Within GGA-PBEsol, YInCu [I4mm] is found to have a bulk modulus of 74 GPa. ZnInAlS4 [I-4] was studied in OFR2, where its formation energy equals -0.95 eV/atom. GaAl3PSb3 [R3m] was studied in PET-MAD-S 1.6 (machine-learned potential), where its elastic constant C44 equals 27.53 GPa, its Poisson's ratio (Hill average) equals 0.265, its Vickers hardness (empirical estimate) equals 4.522 GPa, its longitudinal speed of sound in a polycrystal equals 4.738 km/s, its transverse speed of sound in a polycrystal equals 2.678 km/s and its elastic Debye temperature equals 294.9 K. Within SG4, MgLaScIn [F-43m] is found to have a calculated band gap of 0.00 eV. Within HSE, KCdP [P-6m2] is found to have a calculated smallest direct gap of 1.007 eV. AgAu2Al [Cm] was studied in PET-OMAD-S (machine-learned potential), where its shear modulus (Hill average) equals 24.89 GPa, its Young's modulus (Hill average) equals 70.21 GPa, its Poisson's ratio (Hill average) equals 0.410, its longitudinal speed of sound in a polycrystal equals 3.484 km/s, its transverse speed of sound in a polycrystal equals 1.358 km/s and its elastic Debye temperature equals 180.9 K. Sc4O4IBr3 [Cm] was studied in r2SCAN+D3(BJ), where its volume equals 20.5 Å³/atom. Within r²SCAN, Ti4GaSnN2 [P-6m2] (on the lattice of Zr4GaSnN2) is found to have a resistivity from phonons at 300 K (in the basal plane) of 46.16 μΩ cm, a resistivity from phonons at 300 K (along c) of 250.9 μΩ cm, an electron-phonon coupling constant λ of 0.759 and an electrons' mean free path at 300 K of 2.449 nm. ordered AlP0.5Sb0.5 [P3m1] (uniaxial strain ε = -3% along [11-20]) was studied in HSE, where its calculated band gap equals 0.78 eV. Within SOGGA, InAl3P2As2 [R3m] (at 2 GPa) is found to have a calculated smallest direct gap of 1.699 eV. Pd5Sn [R32] was studied in r²SCAN, where its volume equals 15.6 Å³/atom. CsAg2F3 [Immm] was studied in MS1, where its volume equals 19.9 Å³/atom. Ca6Se3O2 [C2/m] was studied in HSE, where its lowest optical phonon at the zone centre (negative if imaginary) equals 54.43 cm⁻¹. Co2SnGe2 [P-3m1] was studied in HSE, where its calculated band gap equals 0.00 eV. Within optB88-vdW, NbRh [P2/m] (remark: doubtful: it includes the strain energy of another functional's geometry) is found to have a formation energy of -0.42 eV/atom. Within r²SCAN, AcLaTl2Se2S2 [P2/m] ([010], [100] shear strain component = +1.5%) (remark: without LO-TO splitting) is found to have a highest zone-center phonon of 226 cm-1.